vdW-DF gives calcium fluoride (Fm-3m) a structural energy difference relative to the Pnma form of -40.94 meV atom⁻¹. rev-vdW-DF2 gives rock-salt tin selenide a structural energy difference relative to the Pnma form of -2.37 meV atom⁻¹. LDA gives B20 nickel monosilicide (remark: doubtful: it includes the strain energy of another functional's geometry) a structural energy difference relative to the Pnma form of 105.9 meV atom⁻¹.